| crystal | space group | case | theory | remark | result |
|---|---|---|---|---|---|
| Sn₂Ge₂SeSTe₂ | No. 6 | 2/2 SL | DFT-PBEsol | doubtful: the gap is so narrow that the bands may be inverted | mh* (harmonic average over directions) 0.396 m_e |
| Tl₂O | - | two-dimensional structure, parallel bilayer, Tl-on-Tl stacking | PBE+D3(BJ) | - | bilayer binding energy 0.258 J/m2 |
| In₂SeS | - | two-dimensional structure | DFT (LDA) | - | calculated energy gap 1.6 eV |
| Ti₂NbVCr₂N₆ | No. 156 | 1/1 SL | DFT (LDA) | - | magnetic moment 0.3 μB/atom |
| Cd₂ZnSeSTe | No. 31 | 2/2 SL | DFT-PBE | doubtful | mh* (harmonic average over directions) 0.162 m_e |
| InAlN2 | Pmc21 | - | DFT-PBEsol | - | average electron effective mass 0.17 m_e |
| MgCu2Sn | P63/mmc | - | DFT-PBE | - | density of states within about 0.4 eV of the Fermi energy 0.262 states/eV per atom |
| BaCaNCl | R3m | - | DFT-PBE | - | c44 20.09 GPa; maximum phonon frequency at Γ (simulation cell) 392.2 cm^-1; VRH Poisson's ratio 0.288; speed of sound (longitudinal, polycrystalline) 4.375 km/s; transverse acoustic velocity vT in polycrystalline form 2.386 km/s; Debye temperature from elastic constants 277.0 K |
| MoS₂ | - | two-dimensional structure, double layer, interlayer rotation 180°, S–S eclipsed across the interface | DFT (LDA) | - | E_vac − E_CBM 4.2 eV |
| InS | - | two-dimensional structure, double layer, 180° relative rotation, S facing a hollow of the other layer | optB88-vdW | - | E_vac − E_CBM 5.1 eV |
| Rb₄KNaAu₂O₂ | No. 123 | 1/1 SL | DFT-PBEsol | - | bulk elastic modulus 20 GPa |
| Pt3PdSi2Ge2 | Pm | 1 + 1 superlattice | PET-OMat-S (machine-learned potential) | - | formation energy per atom -0.5 eV/atom |
| Cs₂SnCdI₆ | No. 83 | - | DFT (LDA) | - | calculated energy gap 0.7 eV |
| Nb2CO | R-3m | - | MACE-MPA-0 (machine-learned potential) | - | Hill shear modulus 44.80 GPa; Young's modulus (Voigt–Reuss–Hill average) 124.8 GPa; c11 262.2 GPa; c12 138.7 GPa; c13 162.7 GPa; c33 313.1 GPa |
| B₂CTe | - | two-dimensional structure, parallel-stacked bilayer, B on top of Te | rev-vdW-DF2 | - | density of states within about 0.2 eV of the Fermi energy 0.225 states/eV per atom; bilayer binding energy 0.699 J/m2 |
| cubic LaTiO₃ | - | - | DFT-r2SCAN | - | density of states within about 0.4 eV of the Fermi energy 0.399 states/eV per atom |
| Ag4CoCuSn2 | Pm | 2 + 2 superlattice | DFT (LDA) | - | density of states within about 0.4 eV of the Fermi energy 0.549 states/eV per atom; spin polarization P close to the Fermi level -39.52 %; largest on-site spin moment 1.189 μ_B |
| Ge₂Sb₂S₅ | - | two-dimensional structure, parallel-stacked bilayer, S on top of Sb | DFT (LDA) | - | calculated lowest direct bandgap 0.523 eV |
| LaScTaNbO8 | P1 | 2 + 2 superlattice | SevenNet-l3i5 (machine-learned potential) | - | formation energy per atom -3.1 eV/atom |
| PbSnSSe | No. 160 | - | optB88-vdW | - | V/N 29 Å³/atom |
| Ti₂Te₂P | - | two-dimensional structure, parallel bilayer, Te-on-Te stacking | rev-vdW-DF2 | - | work function 5.1 eV |
| TiMoSiGe | No. 156 | 3/3 SL | DFT (LDA) | doubtful: it includes the strain energy of another functional's geometry | formation energy per atom -0.4 eV/atom |
| ZrS₂ | - | two-dimensional structure, bilayer, 180° twist, S above subsurface S | HSEsol | - | E_vac − E_CBM 5.2 eV |
| Cu₄CoNiSn₂ | No. 38 | 1/1 SL | DFT-r2SCAN | doubtful: it includes the strain energy of another functional's geometry | formation energy per atom 0.1 eV/atom |
| Bi₂S₃ | - | two-dimensional structure, double layer, interlayer rotation 180°, S–S eclipsed across the interface | PBE+D3(BJ) | - | E_vac − E_CBM 5.3 eV |
| Al₂PAs | No. 160 | - | WC | - | calculated energy gap 1.3 eV |
| Hf₃ZrC₂N₂ | No. 6 | - | DFT-PBEsol | - | average bond length from C to its 6 closest atoms 2.276 angstrom |
| Li2BiSbS4 | P4/mmm | 1 + 1 superlattice | vdW-DF-C09 | - | formation energy per atom -0.9 eV/atom |
| Mo₄S₄Se₃Te | No. 6 | - | GW (G₀W₀@PBEsol) | - | calculated energy gap 1.1 eV |
| GaAlO₃ | No. 8 | - | optB86b-vdW | - | average electron effective mass 0.33 m_e |
| GeSnO₄ | No. 11 | - | DFT-PBEsol | - | formation energy per atom -1.6 eV/atom |
| FePdPt2 | P4/mmm | - | WC | - | density of states within about 0.4 eV of the Fermi energy 1.046 states/eV per atom; spin polarization P close to the Fermi level -40.65 %; largest on-site spin moment 3.253 μ_B |